Crystal	Space group	Case	Method	Result
Cu2HgSiTe3S	Pc	-	PET-MAD-S 1.6+D3(BJ) (machine-learned potential)	bulk elastic modulus 54 GPa
Ru4NiAl5	C2/m	-	PBEsol	near-Fermi-level density of states (DOS, window half-width ≈ 0.2 eV) 0.539 states/eV per atom; G_H 114.9 GPa; modulus of elasticity (Hill average) 291.4 GPa; Hill-averaged Poisson ratio 0.268; isotropic aggregate V_P 6.865 km s⁻¹; S-wave velocity of the polycrystalline material 3.864 km s⁻¹
Al2GaP2As	I4mm	(110) plane strained biaxially by +1%	r2SCAN	near-Fermi-level density of states (DOS, window half-width ≈ 0.2 eV) 0.393 states/eV per atom; elastic strain energy 1.947 meV per atom; direction-averaged in-plane stress σ_ip (positive for tension) 1.865 GPa
Ba5Mg	P4/mmm	-	PET-OMat-S (machine-learned potential)	enthalpy of formation -0.01 eV atom⁻¹